First-principles data

compound & space group & theory & result \\
\hline
ZrCoAl5 & P4/mmm, tetragonal & PBEsol & second-order elastic constant C33 252.3 GPa; second-order elastic constant C44 73.80 GPa; Voigt-Reuss-Hill Poisson ratio ν_VRH 0.220; polycrystalline longitudinal sound velocity 7.321 km/s; shear sound speed (polycrystalline) 4.389 km/s; Debye temperature from elastic constants 576.0 K \\
MgLaCu2P2 & P-3m1, trigonal & r2SCAN & second-order elastic constant C33 110.4 GPa; second-order elastic constant C44 23.95 GPa; Voigt-Reuss-Hill Poisson ratio ν_VRH 0.313; polycrystalline longitudinal sound velocity 5.106 km/s; shear sound speed (polycrystalline) 2.664 km/s; Debye temperature from elastic constants 341.6 K \\
Ti5VAu2 & P-4m2, tetragonal & PBEsol & second-order elastic constant C33 312.2 GPa; second-order elastic constant C44 77.07 GPa; Voigt-Reuss-Hill Poisson ratio ν_VRH 0.273; polycrystalline longitudinal sound velocity 5.527 km/s; shear sound speed (polycrystalline) 3.090 km/s; Debye temperature from elastic constants 409.7 K \\
KBe4As3 & P4/mmm, tetragonal & GAM & second-order elastic constant C33 68.68 GPa; second-order elastic constant C44 17.67 GPa; Voigt-Reuss-Hill Poisson ratio ν_VRH 0.255; polycrystalline longitudinal sound velocity 4.702 km/s; shear sound speed (polycrystalline) 2.698 km/s; Debye temperature from elastic constants 342.1 K \\
NiAu2AgIn & P3m1, trigonal & PBEsol & second-order elastic constant C33 192.6 GPa; second-order elastic constant C44 27.60 GPa; Voigt-Reuss-Hill Poisson ratio ν_VRH 0.435; polycrystalline longitudinal sound velocity 3.421 km/s; shear sound speed (polycrystalline) 1.164 km/s; Debye temperature from elastic constants 150.7 K \\
Hf2MnRh & P4/mmm & PBEsol & second-order elastic constant C33 338.6 GPa; second-order elastic constant C44 65.32 GPa; Voigt-Reuss-Hill Poisson ratio ν_VRH 0.318; polycrystalline longitudinal sound velocity 4.725 km/s; shear sound speed (polycrystalline) 2.443 km/s; Debye temperature from elastic constants 324.0 K \\
Co2NiGe2 & R3m, rhombohedral & PBEsol & second-order elastic constant C33 241.8 GPa; second-order elastic constant C44 52.18 GPa; Voigt-Reuss-Hill Poisson ratio ν_VRH 0.360; polycrystalline longitudinal sound velocity 5.361 km/s; shear sound speed (polycrystalline) 2.504 km/s; Debye temperature from elastic constants 370.1 K \\
HgP2 & P-3m1, trigonal & rVV10 & second-order elastic constant C33 33.43 GPa; second-order elastic constant C44 2.26 GPa; Voigt-Reuss-Hill Poisson ratio ν_VRH 0.308 \\
LaMgAg2In2 & P-3m1, trigonal & HISS & second-order elastic constant C33 72.02 GPa; second-order elastic constant C44 24.76 GPa; Voigt-Reuss-Hill Poisson ratio ν_VRH 0.317; polycrystalline longitudinal sound velocity 3.707 km/s; shear sound speed (polycrystalline) 1.918 km/s; Debye temperature from elastic constants 221.3 K \\
Tl2O6BrCl & R3m, rhombohedral & PBEsol & second-order elastic constant C33 16.81 GPa; second-order elastic constant C44 10.09 GPa; highest zone-center phonon frequency of the computed cell 903.1 1/cm; ΔE_mix vs. R3m TlO3Cl and R3m TlO3Br 4.366 meV per atom; Voigt-Reuss-Hill Poisson ratio ν_VRH 0.277; polycrystalline longitudinal sound velocity 2.323 km/s \\
BaYZn & P4/mmm, tetragonal & PBEsol & second-order elastic constant C33 46.21 GPa; second-order elastic constant C44 20.65 GPa; intraband plasma frequency ωp (isotropic average) 2.947 eV; Drude plasma frequency for light polarized in the basal plane 3.312 eV; Drude plasma frequency for light polarized along c 2.027 eV; direction-averaged resistivity scaling figure of merit (ρ0λ) 18.47 10⁻¹⁶ Ω m² \\
HfZnIn2 & P4/mmm, tetragonal & PBEsol & second-order elastic constant C33 162.2 GPa; second-order elastic constant C44 54.28 GPa; Voigt-Reuss-Hill Poisson ratio ν_VRH 0.272; polycrystalline longitudinal sound velocity 4.036 km/s; shear sound speed (polycrystalline) 2.257 km/s; Debye temperature from elastic constants 278.9 K \\